Simulation summary

With DFT-r2SCAN, we obtain for an O atom (bonded to 4 Zn; 3.08 Å from the defect) at an O vacancy holding two H (charge +2; as one H on metal and a hydroxyl; the missing O was bonded to 1 Ga and 3 Zn; nearest metals Ga at 1.7 Å, Zn at 2.1 Å, Zn at 2.1 Å, Zn at 2.3 Å and Zn at 3.4 Å) in a-Ga-Zn-O (cation ratio Ga:Zn = 1:5) (remark: not checked against measurements; a learned potential made the glass; without the cell's charged background, about 0.2 eV higher per unit of positive charge; with the core hole its sign may differ) an initial-state ΔBE(O 1s) vs. the O mean in the defect-free film of 0.46 eV and an initial-state ΔBE(O 1s) vs. the same atom without the defect of 0.09 eV.
With DFT-r2SCAN, we obtain for an O atom (bonded to 3 In; 1.93 Å from the defect) at an O vacancy holding two H (charge +2; as one H on metal and a hydroxyl; the missing O was bonded to 3 In and 1 Ga; nearest metals Ga at 1.8 Å, In at 2.2 Å, In at 2.5 Å, In at 2.8 Å and In at 3.6 Å) in amorphous InGaZnO_x (In/Ga/Zn molar ratio 10/1/1) (remark: not checked against measurements; a learned potential made the glass; includes a lasting rearrangement of the glass; without the cell's charged background, about 0.2 eV higher per unit of positive charge; with the core hole its sign may differ) an initial-state ΔBE(O 1s) vs. the O mean in the defect-free film of 0.48 eV and an initial-state ΔBE(O 1s) vs. the same atom without the defect of 0.65 eV.
Calculations on an O atom (bonded to 1 In and 2 Ga; 3.07 Å from the defect) at an O vacancy (charge +2; the missing O was bonded to 1 In and 2 Ga; nearest metals Ga at 2.2 Å, In at 2.3 Å, Ga at 2.7 Å, Ga at 2.9 Å and Ga at 3.3 Å) in a-In-Ga-O (cation ratio In:Ga = 1:5) with DFT-r2SCAN (remark: not checked against measurements; a learned potential made the glass; without the cell's charged background, about 0.2 eV higher per unit of positive charge; with the core hole its sign may differ) yield an initial-state ΔBE(O 1s) vs. the O mean in the defect-free film of 0.32 eV and an initial-state ΔBE(O 1s) vs. the same atom without the defect of 0.35 eV.
With DFT-r2SCAN, we obtain for an O atom (bonded to 2 In and 2 Zn; 3.20 Å from the defect) at an O vacancy (charge 0; the missing O was bonded to 1 In and 3 Zn; nearest metals In at 1.4 Å, Zn at 1.9 Å, Zn at 2.0 Å, Zn at 2.2 Å and Zn at 3.2 Å) in amorphous In-Ga-Zn oxide (In:Ga:Zn = 2:1:3) (remark: not checked against measurements; a learned potential made the glass; with the core hole its sign may differ) an initial-state ΔBE(O 1s) vs. the O mean in the defect-free film of -0.26 eV and an initial-state ΔBE(O 1s) vs. the same atom without the defect of 0.09 eV.